Compound & Theory & Remark & Minimum Ru-Ru bond length between adsorbate and surface [angstrom] & Smallest bond length between C of the adsorbate and Ru of the surface [angstrom] & Smallest bond length between H of the adsorbate and Ru of the surface [angstrom] & Smallest bond length between O of the adsorbate and Ru of the surface [angstrom] & Maximum C-C bond length within the adsorbate [angstrom] & Maximum Ru–C bond distance in the adsorbate [angstrom] \\
\hline
Ru(CH3CH)Cp(CO)2 adsorbed on Ru(10-15) & rev-vdW-DF2 & some starts fell apart, so it may be short-lived & 2.67 & 2.05 & 1.92 & 2.32 & 1.52 & 2.50 \\